DFT results

When a neutral In-on-B antisite (site 2 of 2) in InGaB2N4 (I-4) (32-atom cell) is calculated with DFT-PBEsol, the average outward displacement of the defect's nearest neighbors is 0.409 Å and the maximum host-atom displacement Δr_max is 0.424 Å.